Task: estimate the r²SCAN result for InIr2Ca2 (space group Immm).
Answer: density of states within about 0.2 eV of the Fermi energy 0.428 states/eV per atom

Task: estimate the HSEsol result for Gd2B3C2 (space group Cmmm) (+0.75% uniaxial strain along [001]).
Answer: density of states within about 0.2 eV of the Fermi energy 0.220 states/eV per atom, spin polarization ratio near the Fermi energy 11.19 % and largest local spin magnetic moment μ_spin 7.059 μ_B